Formula; Space group; System; Theory; Remark; Result
three-step thermal ALD of NiSi on nickel/silicon-terminated NiSi(111) with Ni(acac)2, SiH4 and H2 pulsed in that order; -; doses: 10 Pa for 2 s then 100 Pa for 10 s then 100 Pa for 10 s, with 5 s purges, acac: acetylacetonate; a mean-field microkinetic model on rev-vdW-DF2 (worse than guessing on published processes); "this model missed its lab check; growth from the precursor alone may be false; the model has no sink for the precursor's carbon, so any that stays limits growth; saturation is unsure, as dense layers rebuild the surface; no growth of NiSi, with solid SiO2 favoured; that may be false, as this functional puts deposition too far uphill; not yet steady"; "net Ni growth per cycle at 100 °C 0.00 atoms/nm²; net Si growth per cycle at 100 °C 0.015 atoms/nm²; net Ni growth per cycle at 200 °C 0.011 atoms/nm²; net Si growth per cycle at 200 °C 0.023 atoms/nm²"
H interstitial in amorphous Ga-Zn-O (Ga:Zn = 1:5); -; charge state -1, H bonded to Zn (1.56 Å), closest O 2.75 Å away from H; r2SCAN; "a learned potential made the glass; this method's wavenumbers just missed their lab check"; "wavenumber of the stiffest harmonic H mode 1736 cm^-1; Bader charge on H -0.40 e"
one HCl molecule on free-standing monolayer h-BN with a triangular nine-atom hole (six B and three N) whose 9 rim atoms each carry one H; -; -; RPBE-D3(0) on r²SCAN+rVV10 geometries; "r2SCAN+rVV10 missed its lab check on the few such cases measured; Cl comes free of the sheet; one such state, which may not be the lowest"; energy relative to the free gas (dissociated) -0.45 eV
C2H2 adsorbed on Al-terminated Al3Ti(110); -; -; detailed balance with unit sticking on RPBE//rev-vdW-DF2; the same calculation in rev-vdW-DF2 missed its lab check on binding energies; "log10 of the desorption rate constant in s⁻¹ at 200 °C 1.5; log10 of the desorption rate constant in s⁻¹ at 300 °C 4.2; log10 of the desorption rate constant in s⁻¹ at 400 °C 6.1"
gas-phase dissociative ionization e⁻ + InMe2(dmae) → InMe(dmae) + CH3⁺ + 2 e⁻; -; dmae: 2-dimethylaminoethoxo; r²SCAN-D4//ωB97X-D3(BJ); not checked against measurements; thermodynamic threshold (T = 0 K) 12.61 eV
wurtzite GaN alloyed with Ca and Si at 12.5% and 12.5% of the cation sites, respectively; -; stress-free, Ga36Ca6Si6N48 SQS supercell, one configuration, monodomain; PBEsol; not checked against measurements; "piezoelectric coefficient e33 0.85 C/m²; piezoelectric coefficient e31 -0.36 C/m²; piezoelectric coefficient e15 -0.32 C/m²; e31,f piezoelectric coefficient of a substrate-clamped film -0.64 C/m²"
cristobalite-like GeSe2; I-42d, No. 122; Mo substituting for Ge; DD-RSH-CAM; less sure for a partly filled d or f shell; "trap level Et − Ev (+1/0) 0.82 eV; trap depth Ec − Et (+1/0) 2.05 eV; trap level Et − Ev (0/−1) 1.91 eV; trap depth Ec − Et (0/−1) 0.96 eV; trap level Et − Ev (−1/−2) 2.20 eV; trap depth Ec − Et (−1/−2) 0.67 eV"
bare TiN(100) versus hydroxylated monoclinic ZrO2(-111), with 4.5 bridging OH per nm²; -; "initial uptake of tetrakis(dimethylamido)zirconium after the inhibitor bis(dimethylamino)dimethylsilane (100 Pa; a full layer wherever it stays), gas-phase precursor at a pressure of 10 Pa"; transition-state theory on optB88-vdW//r²SCAN+rVV10 (no better than guessing on published processes); "r2SCAN+rVV10 missed its lab check on sticking probabilities; first steps on ideal surfaces, not a film's selectivity; this approach missed its lab check on selectivity; uptake on TiN(100) is rough; uptake on ZrO2 may be too low"; "log10(rate on TiN(100) / rate on ZrO2) at 150 °C 15.9; log10(rate on TiN(100) / rate on ZrO2) at 250 °C 12.9"
polar orthorhombic Hf0.5Zr0.5O2 with Ce substituting for 6.25% of the cations; -; (001) film, -1% biaxial strain, one Hf15Zr15Ce2O64 SQS, lowest-barrier unconstrained switching path found, 32 f.u.; HSE06 on r²SCAN+rVV10 geometries; -; calculated electronic band gap (at the transition state) 4.13 eV
bare Ru(0001); -; "MoCl5 adsorbed on a full inhibitor layer of butanal (bound by butanal → C4H7O* + ½ H2; 3.8 per nm²), 1.57 nm² cell"; rev-vdW-DF2//r²SCAN+rVV10; "not checked against measurements; it binds more strongly between the inhibitors; the adsorbed precursor is ionized, so this holds only at about one per cell"; ΔE_ads for the molecularly adsorbed state (negative = stable) -1.14 eV
gas-phase ion-pair formation e⁻ + MgCl(SMe) → MgCl⁺ + SMe⁻ + e⁻; -; -; r²SCAN-D4//ωB97X-D3(BJ); not checked against measurements; thermodynamic threshold (T = 0 K) 9.10 eV
bare W(110); -; tricarbonyl(2,3-dimethylbutadiene)ruthenium adsorbed, 1.13 nm² cell; transition-state theory on r²SCAN+rVV10; -; "Arrhenius activation energy of molecular desorption at 250 °C 5.75 eV; log₁₀ of the Arrhenius prefactor for desorption of the intact molecule, in s⁻¹, at 250 °C 21.7; log10(k_des/s⁻¹) for molecular desorption at 150 °C -46.8; log10(k_des/s⁻¹) for molecular desorption at 250 °C -33.7; log10(k_des/s⁻¹) for molecular desorption at 350 °C -24.8; log10(k_des/s⁻¹) for molecular desorption at 450 °C -18.4"
diamond cubic Si; Fd-3m, No. 227; substitutional Au paired with interstitial Si, charge -1, C3v symmetry, atom: the defect's Si, with 1 Au and 9 Si as neighbours; HSE06 at r²SCAN's lattice; -; highest single-atom vibrational wavenumber in a 64-site cell with one k-point and all other atoms frozen 389 cm^-1
Pca2_1 HfO2:(Al,Sc) with 3.12% Al and 3.12% Sc on the cation sublattice and 1.56% charge-compensating V_O on the O sublattice; -; σ = 0, Hf30AlScO63 SQS (one configuration), homogeneous P reversal through Pbcm, O anions traversing the metal planes; r²SCAN+rVV10; not checked against measurements; "transition-state energy for polarization switching, relative to the initial polar state 178.6 meV per formula unit; E_reversed − E_initial (dopants fixed in place) 21.2 meV per formula unit; ½ΔP on switching, c-axis component 72.7 μC/cm²"
Ta3N5; Cmcm, No. 63; As substituting for Ta, 8f position, CN = 6 (N), average neighbour distance 2.09 Å; r2SCAN; -; "net atomic charge of As from Bader analysis, defect charge state +4 2.35 e; net atomic charge of As from Bader analysis, defect charge state 0 2.25 e; net atomic charge of As from Bader analysis, defect charge state -2 1.63 e"
4H-SiC; P63mc; vacancy of C next to a vacancy of C, 4H polytype, charge +2, on the C site with 4 Si at 1.89 Å and the C site with 4 Si at 1.88 to 1.90 Å, atom: C with 4 Si at 1.84 to 1.91 Å, 3.1 Å from the defect; r2SCAN; the vacancy's electrons may be shared out unevenly; "ground-state Bader charge of C -2.69 e; change in C Bader charge relative to the perfect crystal 0.04 e"